DFT results

Crystal; Space group; System; Method; Remark; Result
Ag2CuIn; I-4m2, #119; (100) surface plane, 4.0 Å thick film; GGA-PBEsol; -; vacuum work function 4.28 eV
YInSSe2; R3m; -; PBE+D3(BJ); -; directionally averaged hole effective mass (harmonic mean) 0.626 mₑ
CsKSnCl6; F-43m, #216; -; GGA-PBE; doubtful; directionally averaged hole effective mass (harmonic mean) 1.556 mₑ
In4As3N; P-43m; -; GGA-PBE; -; "ρ_calc 5.650 g/cm^3; mean nearest-neighbour (NN) spacing 2.424 angstrom; unit cell dimension a 5.898 angstrom; average distance from As to its 4 nearest neighbors 2.656 angstrom; average distance from N to its 4 nearest neighbors 2.285 angstrom"